| Crystal | Case | Functional | Remark | Result |
|---|---|---|---|---|
| MoO(CH3)Cl3* + H* → MoOCl3* + CH4* step on the (321) surface of Mo | - | rev-vdW-DF2 | this method puts whole depositions too far uphill | reaction energy (each species adsorbed separately) -0.19 eV |
| low-cristobalite SiO2(101) with 4.9 single silanol groups per square nanometre | reaction O-SiH2(NEt2)* → O-SiH3* + EtN=CHMe (β-hydride elimination; following O-H* + SiH2(NEt2)2 → O-SiH2(NEt2)* + HNEt2; the grafted Si is bonded to one O of the surface), 1.63 nm² simulation cell | ωB97M-V//r2SCAN+rVV10 with a CCSD(T) cluster correction | not checked against measurements | reaction energy (to the separated products) 2.10 eV; reaction energy (to the adsorbed products, before desorption) 1.36 eV; desorption energy of the gaseous product 0.73 eV |